We ran DFT-r2SCAN on tetragonal Al2SeS2 (I41md, tetragonal) and found that its volume is 24.6 Å³/atom.
When Hf2In5 (P4/mbm) is calculated with DFT-r2SCAN, the shear modulus is 51 GPa and the Young's modulus is 128 GPa.
We ran r2SCAN+U on monoclinic Pr2NiZrO6 (P21/c, monoclinic) and found that its bulk modulus is 165 GPa.
We ran vdW-DF3-opt2 on rhombohedral ordered Hg0.5Cd0.5Te (R3m, rhombohedral) and found that its calculated band gap is 0.00 eV.
We ran DFT-r2SCAN on rhombohedral MgGe(BO3)2 (R-3, rhombohedral) and found that its bulk modulus is 168 GPa.
We ran DFT-HSE06 on cubic Ba3NF3 (Pm-3m, cubic) and found that its calculated least direct gap is 1.62 eV and its calculated band gap with spin-orbit coupling is 1.57 eV.
When V12O29 (C2/m) is calculated with DFT-r2SCAN (remark: the magnetic order is undecided), the largest atomic moment is 0.31 μB, the magnetisation is 0.05 T, the size of the spin polarisation at Fermi level is 93 % and the lead of parallel spins over the best other order is 1 meV per magnetic atom.
When orthorhombic Ba3Fe2TiO8 (Ama2, orthorhombic) is calculated with r2SCAN+U (remark: without scattering by spins), the lattice thermal conductivity along a at 300 K by the Boltzmann equation in r2SCAN+U is 2.24 W/(m K), the lattice thermal conductivity along b at 300 K by the Boltzmann equation in r2SCAN+U is 2.95 W/(m K), the lattice thermal conductivity along c at 300 K by the Boltzmann equation in r2SCAN+U is 2.75 W/(m K), the lattice thermal conductivity in its best direction at 300 K by the Boltzmann equation in r2SCAN+U is 2.95 W/(m K) and the mean lattice thermal conductivity with one isotope of each element at 300 K by the Boltzmann equation in r2SCAN+U is 2.65 W/(m K).
When orthorhombic PdGeS (Pca21, orthorhombic) is calculated with DFT-r2SCAN, the energy of formation is -0.49 eV/atom.
We ran DFT-r2SCAN on triclinic Zr5C4 (P-1, triclinic) and found that its density is 6.37 g/cm³, its energy above competing phases is 1 meV/atom, its cohesive energy is 7.49 eV/atom and its states at Fermi level is 0.30 per eV per atom.
We ran DFT-r2SCAN on the (10-12) surface of AlTi2V2N3 (P63/mmc) and found that its work function is 3.37 eV.
We ran DFT-r2SCAN on the (100) surface of Th2Cu7Al3 (P2/m) and found that its surface energy is 1.71 J/m2.